D022-Ga₃Ti; DFT (PBE); net spin moment 0.00 Bohr magnetons per atom
CeKCs₂Cl₆ [#225]; DFT (r2SCAN); net spin moment 0.10 Bohr magnetons per atom